Calculated properties

compound	system	method	remark	net Al GPC at 300 °C [atoms/nm²]	net Ni GPC at 300 °C [atoms/nm²]	net Al GPC at 400 °C [atoms/nm²]	net Ni GPC at 400 °C [atoms/nm²]
thermal ALD of Ni2Al3 on Al-terminated Ni2Al3(10-11) from Ni(iPr-amd)2, then Al(CH3CH(CH2)CH3)3	doses: 10 Pa for 2 s then 100 Pa for 10 s, with 5 s purges, iPr-amd: N,N'-diisopropylacetamidinate	a mean-field microkinetic model on RPBE//rev-vdW-DF2 (worse than guessing on published processes)	this model missed its lab check; the precursor already loosens a ligand as it lands; the model has no sink for the precursor's carbon, so any that stays limits growth; saturation is unsure, as dense layers rebuild the surface; no growth of Ni2Al3, with solid C favoured; that may be false, as this functional puts deposition too far uphill	0.0052	0.00	0.011	0.00